Computed values

DFT (r2SCAN) run on KTe2Se6 in #166 finished: density of states N(E) averaged over approximately EF ± 0.4 eV = 0.486 states/eV per atom
PBE+D3(BJ) run on Sn4VS9Se in #156, under biaxial strain of +2.4% in the (0001) plane finished: density of states N(E) averaged over approximately EF ± 0.4 eV = 0.216 states/eV per atom, near-EF spin polarization = 76.52 %, largest on-site spin moment = 1.374 μB, strain energy Es = 10.03 meV per atom, mean biaxial stress (tension positive) = 2.931 GPa
DFT-PBEsol run on Mn5C2 in #15, under biaxial strain of +1.5% in the (001) plane finished: density of states N(E) averaged over approximately EF ± 0.4 eV = 1.100 states/eV per atom, strain energy Es = 6.775 meV per atom, mean biaxial stress (tension positive) = 8.620 GPa
DFT (LDA) run on Al8Cu3Rh in #5, under biaxial strain of +1.2% in the (001) plane finished: density of states N(E) averaged over approximately EF ± 0.4 eV = 0.364 states/eV per atom, strain energy Es = 1.622 meV per atom, mean biaxial stress (tension positive) = 1.407 GPa